Calculated properties

Compound, Symmetry, System, Method, Remark, Result
Cr2SrLi2Se5, P3m1, -, r2SCAN, -, ρ 4.61 g/cm³; energy above the convex hull of competing phases 145 meV/atom; atomization energy per atom 3.68 eV per atom
V5O6, P3_112, element: Li, r2SCAN, -, maximum lattice strain upon complete lithium intercalation 0.80 %; specific capacity Q at full Li insertion 75 mAh/g
TcWLi2O6, R3, -, r2SCAN+U, -, ΔEf -2.10 eV per atom
InSn3Sb, C2/m, element: Sn, r2SCAN+rVV10, -, site-to-site spread in ¹¹⁹Sn isomer shift (δ_max − δ_min) 0.04 mm/s; ¹¹⁹Sn quadrupole splitting 1.09 mm/s
Co2SrGeO6, Cmcm, spin-paired calculation, r2SCAN+U, -, ΔEf -1.93 eV per atom
Sc2Fe3Si3, Cmcm, -, r2SCAN, -, mean atomic volume 14.4 Å³ per atom
MoNbBaKO6, P-43m, -, r2SCAN, -, mean atomic volume 13.0 Å³ per atom
germanium nitride (Ge3N4), P31c, (10-11) face, r2SCAN, may be polar, surface energy σ 2.23 J/m2